Computed values

AuIn₂ [R3m]; DFT-PBEsol; DOS near E_F (about ±0.2 eV): 0.436 states/eV per atom; Fermi-surface average of v_F: 10.76 10⁵ m/s
ZrMoC2 [R-3m], at 9 GPa; SCAN; DOS near E_F (about ±0.2 eV): 0.292 states/eV per atom; Fermi-surface average of v_F: 5.435 10⁵ m/s
TiIrO₄ [I-4m2], +1% uniaxial strain parallel to [110]; DFT (LDA); DOS near E_F (about ±0.2 eV): 0.629 states/eV per atom
NbSSe [P6₃mc]; DFT (LDA); DOS near E_F (about ±0.2 eV): 0.923 states/eV per atom